Simulation summary

When YAu2Al2 (space group I4/mmm) is calculated with r2SCAN meta-GGA, the density is 9.069 g/cm³ and the mean nearest-neighbor separation is 2.695 Å.